Formula & Symmetry & Theory & Calculated energy gap including spin-orbit interaction [eV] & lab value \\
\hline
Zr$_5$Hf & P6/mmm & DFT-r2SCAN & 0.00 & - \\
ZnAu$_2$Pd$_2$ & C2/m & DFT-r2SCAN & 0.00 & - \\
molybdenum(IV) telluride (MoTe$_2$) & C2/m & DFT-HSE06 & 0.00 & MoTe2 (2H, P63/mmc): band gap 1.0 eV (bulk, indirect) \\
GaIr$_4$Ti$_5$ & P4/mmm & DFT-r2SCAN & 0.00 & - \\
IrKGe & P4/nmm & DFT-HSE06 & 0.00 & - \\
ZnPt$_8$Y$_3$ & R3m & DFT-r2SCAN & 0.00 & - \\
HgAc$_2$O$_2$ & I4/mmm & r2SCAN+rVV10 & 0.00 & - \\
VRu2Ir & P1 & DFT-r2SCAN & 0.00 & - \\
Na6Au2O & Fm-3m & DFT-HSE06 & 0.00 & - \\
BiInSe2 & R-3m & DFT-HSE06 & 0.11 & - \\
Bi$_2$Sc$_2$BaS & P4/mmm & r2SCAN+rVV10 & 0.00 & - \\
PtLaSb & P3m1 & DFT-HSE06 & 0.00 & - \\
Pt$_2$Sc$_5$Sb & I4/mcm & DFT-r2SCAN & 0.00 & - \\
AgZrHfMg & P4mm & DFT-r2SCAN & 0.00 & - \\
ScWMo & Imma & DFT-r2SCAN & 0.00 & - \\
Al$_2$AuCu$_8$ & C2/m & DFT-r2SCAN & 0.00 & - \\